IrAl-on-IrAl(110) ALD (thermal, Al/Ir-terminated starting surface, Ir(CH2CHCH2)(CO)3 → Al(CH3CH(CH2)CH3)3), doses: 10 Pa for 2 s then 100 Pa for 10 s, with 5 s purges by a mean-field microkinetic model on rev-vdW-DF2 (worse than guessing on published processes) (remark: this model missed its lab check; growth from the precursor alone may be false; the model has no sink for the precursor's carbon, so any that stays limits growth; no growth of IrAl, with solid C favoured; that may be false, as this functional puts deposition too far uphill) => net Al growth per cycle (200 °C) 0.00 atoms/nm², net Ir growth per cycle (200 °C) 0.00 atoms/nm²
α-cobalt, tantalum–vacancy pair (Ta_Co–Va_Co), lowest-energy structure on the migration pathway by PBEsol (remark: a rival form or path lies close; the same calculation in RPBE missed its lab check) => relaxation volume 1.2 Å³
gallium(III) nitride, sulfur–hydrogen defect pair (S_N–H_i), charge 0, Cs symmetry, local vibrational mode: the 3rd highest of 3 by HSE06 at r2SCAN's lattice => harmonic wavenumber 1217 cm-1
In2O3 (Ia-3) with Si on 3.12% of the In sites (9.5×10²⁰ cm⁻³), periodic array of neutral dopants, site beside 6 O, at the undoped r2SCAN lattice, site symmetry -3, no spin-orbit coupling by TASK on r2SCAN geometries (remark: the same calculation in HSE06 missed its lab check; another form is close in energy, and other methods may prefer it) => Fermi level above the valence band edge 3.649 eV, rise of the absorption edge 0.994 eV, optical effective mass of the electrons 0.404 m_e, unscreened plasma energy 1.80 eV
cubic yttrium(III) oxide in Ia-3, zirconium substitutional on yttrium, 8a site, CN = 6 (O), d_avg = 2.28 Å by DD-RSH-CAM => distance from the Zr atom to its nearest neighbour, O (charge +1) 2.12 Å, displacement of the Zr atom from the lattice site (charge +1) 0.00 Å, distance from the Zr atom to its nearest neighbour, O (charge 0) 2.16 Å, displacement of the Zr atom from the lattice site (charge 0) 0.16 Å, distance from the Zr atom to its nearest neighbour, O (charge -1) 2.13 Å, displacement of the Zr atom from the lattice site (charge -1) 0.31 Å
the gas-phase dissociative ionization e⁻ + WEtF5 → WF5⁺ + C2H5 + 2 e⁻ by PBE0-D3(BJ)//ωB97X-D3(BJ) (remark: not checked against measurements) => thermochemical threshold energy at 0 K 10.91 eV
bond-breaking step that turns adsorbed HCO into adsorbed CH plus oxygen adatom on Al/Co-terminated CoAl(110) by RPBE//rev-vdW-DF2 (remark: not checked against measurements) => reaction energy (each species adsorbed separately) -0.67 eV
decomposition of surface-bound CH2CHCC to surface-bound CHCHCC and hydrogen adatom on Mo(111) by harmonic transition-state theory on r2SCAN+rVV10//rev-vdW-DF2 (remark: the same calculation in rev-vdW-DF2 missed its lab check on barriers) => log10 of the forward rate constant in s⁻¹ (200 °C) 6.5, log10 of the forward rate constant in s⁻¹ (300 °C) 7.6, log10 of the forward rate constant in s⁻¹ (400 °C) 8.4, log10 of the backward rate constant in s⁻¹ (300 °C, per site at unit coverages) 3.9
decomposition of surface-bound WOI2 to surface-bound WI2 and oxygen adatom on W(110) by harmonic transition-state theory on RPBE//rev-vdW-DF2 (remark: further bonds break past the saddle) => log10 of the forward rate constant in s⁻¹ (200 °C) 5.0, log10 of the forward rate constant in s⁻¹ (300 °C) 6.2, log10 of the forward rate constant in s⁻¹ (400 °C) 7.1
tungsten disilicide in I4/mmm, freestanding 0.68-nm-thick (110)-oriented thin film, slab of 3 atomic layers, ordered Cl adlayer (5.6 atoms/nm²) on the top surface, 300 K, transport along [1-10] by RPBE on rescaled r2SCAN geometries (remark: not checked against measurements) => ballistic conductance per width (Fermi level shifted by -0.2 eV) 3.24 G₀/nm, ballistic conductance per width (Fermi level shifted by -0.1 eV) 4.66 G₀/nm, ballistic conductance per width (Fermi level shifted by +0.1 eV) 4.92 G₀/nm, ballistic conductance per width (Fermi level shifted by +0.2 eV) 4.23 G₀/nm
amorphous HfO2 capacitor with TiN(001) electrodes, Hf atom (bonded to 7 O at 2.08 to 2.83 Å; 2.3 Å from the defect's centre; 3.0 Å into the amorphous HfO2 from the electrode's outer plane) at an O vacancy (4.3 Å into the amorphous HfO2 from the electrode's outer plane) in a stack by PBEsol ΔSCF on r2SCAN geometries (remark: atoms' shifts narrowly missed their lab check; one small model of the interface; the stack has a lower, rebuilt form; without the defect, a final state screened by an electron from the metal, up to 1 eV under the poorly screened one; a final state screened by an electron from the metal, up to 1 eV under the poorly screened one; the frozen core made Hf's shifts 21% too large in test molecules) => core-level Hf 4f binding-energy shift (relative to the same atom without the defect) -0.27 eV, initial-state part of the Hf 4f shift (relative to the same atom without the defect) -0.21 eV, final-state (screening) part of the Hf 4f shift (relative to the same atom without the defect) -0.06 eV
monoclinic (P21/c) ZrO2 with Si on 6.25% of the cation sites, with the dopants filling adjacent cation planes in turn, normal to the polar phase's b axis, stress-free, Zr30Si2O64 cell by r2SCAN+rVV10 (remark: the monoclinic phase is strongly distorted) => mean Born effective charge of Si 4.27 e, mean Born effective charge of Zr 5.26 e, mean Born effective charge of O -2.60 e
triply charged cation [In(C2H8N2)2(H2O)2]³⁺ in water, octahedral, singlet, ligand bound by 4 amine N; ligand, in any protonation state: ethylenediamine by ωB97M-V/SMD//B3LYP-D4 with no outer waters => lowest Wiberg bond order from In to the ligand's amine N 0.37, highest Wiberg bond order from In to the ligand's amine N 0.39, Wiberg bond order from In to water 0.28
single Ti atom on free-standing monolayer 1H-MoS2 with one S of the top layer substituted by O by RPBE on r2SCAN+rVV10 geometries (remark: the same calculation in r2SCAN+rVV10 missed its lab check) => energy relative to the free atom (at the transition state for passing through) -0.12 eV, energy relative to an adatom on the pristine sheet (at the transition state for passing through) 1.96 eV
bond-breaking step that turns adsorbed Sc(C2H5)Cl2 into adsorbed Sc(C2H4)Cl2 plus hydrogen adatom on Al/Sc-terminated Al3Sc(111) by optB88-vdW//rev-vdW-DF2 (remark: this method puts whole depositions too far uphill) => reaction energy (each species adsorbed separately) 0.18 eV
amorphous-phase HfO2, θ(F) = 6.7 nm⁻², reaction Hf(CH3)2* + F* + Al(CH3)3(g) → Hf(CH3)3* + AlF(CH3)2(g) at a top Hf atom (originally bonded to 5 F and 1 O), 1.19 nm² supercell by RPBE//r2SCAN+rVV10 (remark: not checked against measurements; a state may be metastable; one patch of a glass that a learned potential made; the surface is metastable, as it has a lower form) => reaction energy of the ligand's uptake 0.88 eV